Simulation summary

α-cristobalite SiO2(101) slab with single (Q3) silanols at a coverage of 4.9 nm⁻², surface O atom (bonded to H and Si, and to Ga of the adsorbate; donating an H bond to O; 0.1 Å below the adsorbate-free surface's top heavy atom) beside the adsorbed product of the step O-GaCl2* + Sb(SiMe3)3 → O-GaCl(Sb(SiMe3)2)* + SiMe3Cl (earlier: GaCl3 monomer binds at O-H and loses Cl as HCl), surface concentration Γ = 0.61 nm⁻² / r2SCAN ΔSCF on r2SCAN+rVV10 geometries (remark: its lab check passed, but had no case like this; the product may have lower forms; less sure, as electrons probably drifted into a level that the hole pulls down) / E_B(O 1s) (adsorbate-free surface E_vac = 0, calibrated to one experimental line): 539.19 eV / O 1s binding energy shift relative to the substrate peak: 1.22 eV / final-state (screening) contribution to the O 1s binding energy shift from the substrate line: -0.18 eV
(111) surface of CdF2, reaction Cd* + 2 F* + Sn(acac)2(g) → Cd vacancy + CdF(acac)(g) + SnF(acac)(g) at a top Cd atom (originally bonded to 7 F), cell area 1.50 nm² / HSE06-D3(BJ)//r2SCAN+rVV10 (remark: r2SCAN+rVV10 missed its lab check on which materials etch) / overall energy of reaction per atom etched: 3.60 eV
ring opening of adsorbed cyclo[C(C)CHCHCHCH] to CHCHCHCHCC* on Rh(100) / rev-vdW-DF2 (remark: not checked against measurements) / reaction energy at infinite separation of the adsorbed species: 0.12 eV
pristine am-HfO2 surface, C atom (in C3H9Si; bonded to 3 H and Si; C-Si 1.90 Å) of reacted SiMe3Cl (split into C3H9Si (on O) and Cl (on Hf)), surface concentration Γ = 0.84 nm⁻² / r2SCAN on r2SCAN+rVV10 geometries (remark: one small patch, and a learned potential made the glass; other products may be lower) / Q_Bader of C (ground state): -0.69 e / final-state partial charge on C from Bader analysis, including the charge of the core hole: -1.38 e / core-hole-induced increase in the adsorbate's Bader electron count (overestimates CT): 0.14
HfSi(s) growth from HfCl4 and Si3H8 vapors with 2 SiCl2 and 4 H2 as gaseous by-products per formula unit / rev-vdW-DF2 (remark: this method missed its lab check, putting depositions too far uphill) / ZPE-uncorrected reaction energy (electronic energies only): 3.17 eV / reaction Gibbs energy at 200 °C with all gaseous species at partial pressures of 1 bar: 0.77 eV / reaction Gibbs energy at 300 °C with all gaseous species at partial pressures of 1 bar: 0.32 eV / reaction Gibbs energy at 400 °C with all gaseous species at partial pressures of 1 bar: -0.13 eV
antipolar orthorhombic HfO2 (space group Pbca) in which yttrium and titanium substitute for 12.5% and 6.25% of the cations, respectively, and 3.12% of the oxygen sites are left empty to compensate, fully relaxed Hf26Y4Ti2O62 supercell, one special quasi-random structure / r2SCAN+rVV10 / average volume per cation: 33.51 Å³
Co substitutional for Si at the C11b MoSi2 (211) twin boundary, area per solute atom of 0.85 nm² / PBEsol (remark: not checked against measurements) / Rice-Wang strengthening energy per solute atom (positive = strengthening, negative = embrittling), solute left at its as-cleaved site: 2.17 eV
MgZn7Se8 in F-43m, Bi on Zn's site, an ordered alloy, on the 4b site with 4 Se neighbours at a mean 2.47 Å / r2SCAN / N_unpaired (q = +1): 0.0 / N_unpaired (q = 0): 1
the reaction SiH2Cl2* → SiHCl2* + H* on Co/Si-terminated CoSi(100) precovered with 4.3 PF3 per nm², 1.17 nm² cell / RPBE//rev-vdW-DF2 / reverse activation barrier from the separately adsorbed products: 0.24 eV / transition-state energy relative to the gas-phase reactant: 0.89 eV / change in apparent activation energy relative to the clean surface, both measured from the gas phase: 1.29 eV
V_O near the orthorhombic Hf0.5Zr0.5O2(100)/amorphous Al2O3 interface, a-Al2O3 side, 3.9 Å from interface 2, site with 3 Al nearest neighbors / HSE06 (remark: one site in one model; a metastable level; a nearby site is lower; a lower state of another sort isn't counted; includes a wider rearrangement of the stack; not converged with the cell's size; a lower structure may be missing; this method missed its lab check; includes rebonding) / vertical +1→+2 CTL above the VBM of o-Hf0.5Zr0.5O2: 1.99 eV / structural relaxation energy after vertical charging, q = +1 to q = +2: 3.12 eV / mass-weighted distortion ΔQ (+2/+1): 18.2 amu^½ Å
amorphous-phase Zr2Al2O7, reaction Zr-O + HBr → Zr-Br + H-O of one molecule with one Zr-O bond, one Zr–O bond (2.15 Å, chosen for a low saddle-point energy), Zr under attack 7-fold coordinated by O, leaving O shared by 2 Al and 1 Zr at 103° and 129° to the bond / PBE0-D3(BJ) on r2SCAN+rVV10 geometries (remark: a learned potential made the glass) / computed zone-center band gap of the bare supercell before adding the molecule: 5.81 eV
intermediate in the aqueous cleavage of the Ge-F bond of Ge(OH)3-F by HF2⁻, 3 further explicit waters, etchant at 1 mol/L, associative path; at this point: adduct / B3LYP-D4/C-PCM / distance between the central Ge and the leaving F: 1.850 angstrom
molybdenum monophosphide (MoP) in P-6m2, Ga diffusing by the vacancy mechanism, Mo-site substitutional–vacancy pair, vacancy also on the Mo site / r2SCAN (remark: a structure wasn't relaxed in its final electronic state) / Bader charge of Ga in the lowest-energy configuration: 0.77 e / local magnetic moment on Ga in the most stable configuration: 0 Bohr magnetons / ΔV_rel (ground state): 5.6 Å³ / minimum Ga-P distance in the ground state: 2.24 angstrom / minimum Ga-Mo distance in the ground state: 2.49 angstrom
amorphous multicomponent oxide with In, Ga and Zn cations in a mole ratio of 1:1:2, O atom (bonded to 1 In and 2 Ga; 2.46 Å from the defect) at interstitial H (charge -1; as H on metal; nearest metals Zn at 1.6 Å, Ga at 1.8 Å, Zn at 2.9 Å, Ga at 3.0 Å and Ga at 3.3 Å) / LAK on r2SCAN geometries (remark: such values missed their lab check; a learned potential made the glass; usually not the lowest form at this charge; includes a lasting rearrangement of the glass) / C_Q (e²qQ/h) of ¹⁷O: 6.11 MHz
zirconium disilicide (ZrSi2) in Cmcm, Cu diffusing by the vacancy mechanism, substitutional on the Si site, bound to V_Si, lattice parameters c < a < b, chemical-potential bounds set by elemental phases or spontaneous vacancies, no competing compounds / RPBE on r2SCAN geometries (remark: the same calculation in r2SCAN missed its lab check; diffusion in real samples may be far faster) / Q with thermal equilibrium vacancies (Zr-rich limit): 1.30 eV / Q with thermal equilibrium vacancies (Si-rich limit): 2.13 eV
Cu (fcc) sigma-7 (321)[-111] symmetric tilt grain boundary with In solute, most stable site, solute coverage of 1 atom per 0.96 nm² / r2SCAN / distance from the In solute to the nearest Cu atom: 2.60 angstrom / In solute charge from Bader analysis: 0.49 e / Voronoi atomic volume of segregated In: 14.6 Å³
molybdenum mononitride (MoN) in Pnma, sulfur trapped by the molybdenum vacancy, 5 Mo and 4 N around the S atom, N of the host moved out of lattice position / r2SCAN / S vibrational energy ħω (lowest of three modes, frozen host lattice): 37 meV / second-lowest of the three local vibrational mode energies of S (host atoms fixed): 51 meV / highest of the three localised-mode energies of sulfur (frozen host): 60 meV
hafnium zirconate (HfZrO4) in Pc, Sc substituting for Hf complexed with Sr substituting for Hf (ScHf–SrHf), polar orthorhombic phase, Hf and Zr in alternate (001) planes, charge 0, spin 1/2, about C1 symmetry, nucleus: Zr with 7 O at 2.01 to 2.29 Å, 4.04 Å from the atom with the most spin / HSE06 (remark: a lower, rearranged state exists) / quadrupolar coupling constant of ⁹¹Zr: 24.4 MHz / η: 0.39 / ∫(ρ↑ − ρ↓) dV over the atom's Voronoi cell: 0.009 electrons / s-projected spin magnetization within the atom's PAW sphere: 0.003 electrons / net p-electron spin within the atom's projector augmented-wave sphere: 0.003 electrons / d-orbital spin population in the atom's PAW sphere: 0.003 electrons
Si-rich a-SiN:H with 13 at.% H (Si52N56H16 model), one Ar atom, most stable site in a single supercell, center 2.47 Å from the nearest unperturbed host atom, shortest guest–host distance d(Ar–H) = 2.62 Å / r2SCAN on r2SCAN+rVV10 geometries (remark: not checked against measurements; the glass is a bond-switching model) / E(host + dissolved gas) − E(host) − E(free gas): 0.25 eV
Ga3AlP4 in P-43m, interstitial Au (Au_i), chemically ordered alloy / r2SCAN with HSE06 band edges (remark: a lower state may be missing; spin-orbit coupling matters here, and is left out; less sure for a partly filled d or f shell) / charge-state transition level (+/-) referenced to the VBM: 1.52 eV / charge-state transition level (+/-) under the CBM: 0.76 eV
Si–H bond-breaking reaction of the model silicon cluster Si(SiH3)3-H with water in the aqueous phase, no additional explicit H2O molecules, 1 mol/L etchant, direct route without an adduct / r2SCAN-D4/SMD//B3LYP-D4 (remark: this method missed its lab check) / Gibbs free energy of association of the separated reactants into the reactant complex at 25 °C: 11.3 kJ mol⁻¹ / relative Gibbs free energy of the TS for Si–O formation, Si–H cleavage and H transfer at 25 °C (separated reactants = 0): 177.0 kJ mol⁻¹ / Gibbs energy ΔG of the post-reactive complex relative to the reactants at infinite separation (25 °C): -24.6 kJ mol⁻¹
gallium(III) nitride (GaN), Ca substituting for Ga complexed with Fe substituting for Ga (CaGa–FeGa), charge -1, spin 5/2, about Cs symmetry, nucleus: Ga with 4 N at 1.89 to 1.97 Å, 3.29 Å from the atom with the most spin, mean of 2 alike / HSE06 (remark: the isotropic part lacks core polarization) / gallium-69 contact hyperfine constant: 6.87 MHz / ⁶⁹Ga anisotropic hyperfine parameter b (A∥ = a + 2b): 0.83 MHz
4H-carborundum, interstitial Rh (Rh_i), 4H polytype, charge +1, spin 1, about C3v symmetry, nucleus: Rh with 6 Si at 2.17 to 2.58 Å and 6 C at 2.18 to 2.33 Å, part of the defect and with the most spin / PBEsol on HSE06 geometries (remark: transition-metal guests' couplings missed their lab check; the ground state is unsure; the orbital term is left out, and may be large) / isotropic ¹⁰³Rh hyperfine coupling a: 23.9 MHz / anisotropic ¹⁰³Rh hyperfine constant b (A∥ = a + 2b): 0.28 MHz
the reaction Si3H8* + Br* → SiH3SiH2SiH2* + HBr* on Si/Ti-terminated C54-TiSi2(131) (axes a < b < c) / harmonic transition-state theory on rev-vdW-DF2 (remark: this method missed its lab check on barriers; the saddle has no imaginary mode on a rigid slab; close to its periodic image, so may depend on the cell's size) / log10 of the forward rate constant in s⁻¹ at 200 °C, per site at unit coverages: -9.2 / log10 of the forward rate constant in s⁻¹ at 300 °C, per site at unit coverages: -5.3 / log10 of the forward rate constant in s⁻¹ at 400 °C, per site at unit coverages: -2.6